r2SCAN gives monoclinic Rh7In3 (C2/m) a states at the Fermi level of 0.98 per eV per atom.
r2SCAN predicts that tetragonal LaMg12 (I4/mmm) has a states at the Fermi level of 0.37 per eV per atom.
r2SCAN predicts that orthorhombic Sc4SnCSb (Cmcm) has a states at the Fermi level of 0.71 per eV per atom.
r2SCAN predicts that orthorhombic ordered NiSn0.5Ge0.5 (Pbcm) has a states at the Fermi level of 0.49 per eV per atom.